DFT results

r²SCAN+rVV10 predicts that a surface Ru atom (bonded to H and 9 Ru; level with the adsorbate-free surface's top heavy atom; one of 3 alike) beside the adsorbed product of the step Pt(MeCp)Me3 → C9H15Pt* + H* (Pt(MeCp)Me3 dissociates at a C-H bond of the ring's methyl) on bare Ru(0001) surface (coverage 0.99 per nm²) (remark: the product may have lower forms) has a Ru-H bond distance of 1.91 Å, a shortest Ru–Ru bond length of 2.57 Å and a maximum bond distance r_max(Ru–Ru) of 2.73 Å.

r²SCAN+rVV10 predicts that a surface Ru atom (bonded to H, 6 Al and 4 Ru; 0.1 Å above the adsorbate-free surface's top heavy atom; one of 2 alike) beside reacted BuSH (split into C4H9S (on Ru) and H (on Ru)) on bare RuAl(110) surface (coverage 1.00 per nm²) (remark: other products may be lower) has a Ru-H bond distance of 1.84 Å, a minimum Ru–Al bond length of 2.57 Å, a length of the longest ruthenium–aluminum bond of 2.62 Å, a shortest Ru–Ru bond length of 2.97 Å and a maximum bond distance r_max(Ru–Ru) of 3.04 Å.